Simulation summary

Compound & System & Functional & Net spin on the atom (in its Voronoi cell) [electrons] & Net s spin on the atom (in its PAW sphere) [electrons] & Net p spin on the atom (in its PAW sphere) [electrons] \\
\hline
4H-carborundum & Mn atom occupying a Si lattice site, 4H polytype, charge -1, spin 2, on the quasi-cubic site of Si, about Cs symmetry, nucleus: Si with 4 C at 1.85 to 1.90 Å, 3.12 Å from the atom with the most spin, mean of 2 alike & DFT-HSE06 & 0.018 & 0.004 & 0.007 \\